First-principles data

| Formula | Symmetry | System | Functional | Remark | Result |
|---|---|---|---|---|---|
| a single Ru adatom on Ru(0001) with Sn in a quarter of its top layer | - | - | GGA-PBEsol | functionals disagree on its spin; the added element's arrangement is assumed | closest Ru separation at the energetically most favourable adsorption site 2.35 angstrom; height h at the preferred adsorption site, above the top atom of the clean surface 1.14 angstrom; Bader charge at the most stable site -0.11 e; magnitude of the adatom's Hirshfeld magnetic moment (spin only) at the lowest-energy site 0.00 μ_B |
| low-density amorphous InGaZnO4 (5.24 g/cm³) | - | O atom (bonded to 2 Ga and 2 Zn; 3.83 Å from the defect) at an O vacancy holding one H (charge +1; as H on metal; the missing O was bonded to 2 In and 2 Zn; nearest metals In at 2.0 Å, Zn at 2.2 Å, In at 2.2 Å, Zn at 2.3 Å and Ga at 3.4 Å) | r²SCAN | not checked against measurements; a learned potential made the glass; without the cell's charged background, about 0.2 eV higher per unit of positive charge; with the core hole its sign may differ | O 1s XPS binding energy shift (initial-state approximation) referenced to the mean of all O sites in the defect-free film 0.82 eV; initial-state O 1s core-level binding energy shift relative to the same atom in the defect-free structure 0.12 eV |
| monoclinic HfO2 | No. 14 | point defect In_Hf | HSE06 | the host's gap may be too narrow; not checked against measurements | E(+/−) - E_VBM 0.96 eV; E_CBM - E(+/−) 4.72 eV |
| amorphous SiO2 with 4.1 OH per nm² | - | 1-hexyne adsorbed, 1.45 nm² cell | transition-state theory on rev-vdW-DF2//r2SCAN+rVV10 | not checked against measurements; one patch of a glass that a learned potential made; the slab has a lower form | molecular desorption activation energy from the local Arrhenius slope at 250 °C 0.77 eV; common logarithm of k_des in s⁻¹ for the molecularly adsorbed species leaving intact at 150 °C 8.0; common logarithm of k_des in s⁻¹ for the molecularly adsorbed species leaving intact at 250 °C 9.8; common logarithm of k_des in s⁻¹ for the molecularly adsorbed species leaving intact at 350 °C 11.0; common logarithm of k_des in s⁻¹ for the molecularly adsorbed species leaving intact at 450 °C 11.8 |
| H-terminated Si(100)-(2×1) (one H per dimer atom) | - | O atom (in CH3O2; bonded to H and C) of reacted HCOOH (turned into CH3O2 (with H from the slab, on Si)), adsorbed at an areal density of 0.85/nm² | r2SCAN+rVV10 | other products may be lower | O-H bond distance 0.97 angstrom; O-C bond distance 1.40 angstrom; perpendicular height above the outermost heavy atom of the adsorbate-free substrate 1.6 angstrom |